According to HSE06, substitutional S adjacent to substitutional Bi in germanium (at the measured lattice, charge 0, spin 1/2, about Cs symmetry, nucleus: Ge with 4 Ge at 2.44 to 2.45 Å, 2.44 Å from the atom with the most spin, mean of 2 alike) (remark: this charge is never the stable one; sensitive to the k-mesh; the isotropic part lacks core polarization) has a ⁷³Ge A-tensor principal component with the smallest absolute value of -18.0 MHz, a ⁷³Ge A-tensor principal component (second largest in magnitude) of -19.0 MHz and a ⁷³Ge principal hyperfine coupling constant (largest in magnitude) of -26.1 MHz. At the r2SCAN ΔSCF on HSE06 geometries level, an O atom (bonded to 1 Al at 1.75 Å and 2 Zr at 2.09 to 2.13 Å; 2.3 Å from the defect's centre; 0.4 Å into the amorphous Al2O3 from the interface) at an O vacancy (charge 0; 2.0 Å into the amorphous Al2O3 from the interface) in a stack of amorphous ZrO2 on amorphous Al2O3 (remark: atoms' shifts narrowly missed their lab check; one small model of the interface) shows a defect-induced shift in the O 1s binding energy of the same atom of 0.19 eV. According to HSE06 on r2SCAN geometries, an H atom (neighbours Ga at 1.69 Å (which has 3 O), Zn at 1.76 Å (3 O); nearest O at 2.62 and 2.73 Å) at an O vacancy holding one H (charge 0; as H on metal; the missing O was bonded to 1 In, 1 Ga and 2 Zn; nearest metals Ga at 1.9 Å, Zn at 2.0 Å, Zn at 2.3 Å, In at 2.8 Å and Ga at 3.6 Å) in amorphous In-Ga-Zn oxide (In:Ga:Zn = 1:3:6) (remark: a learned potential made the glass; it may ionize in a larger cell; this form is never the stable one in HSE06) has a local s spin magnetization inside the PAW sphere of 0.003 electrons. According to r2SCAN, an O atom (bonded to 1 In, 1 Ga and 2 Zn; 3.85 Å from the defect) at interstitial H (charge -1; as a hydroxyl; nearest metals Ga at 2.3 Å, Zn at 2.5 Å, Zn at 3.0 Å, In at 3.2 Å and Zn at 3.4 Å) in amorphous multicomponent oxide with In, Ga and Zn cations in a mole ratio of 1:3:2 (remark: such values missed their lab check; a learned potential made the glass; metals trap two of the electrons, and in HSE06 such forms are almost never as stable as charge +1) has a ¹⁷O quadrupolar coupling constant C_Q of 3.84 MHz and an electric field gradient asymmetry parameter of 0.89.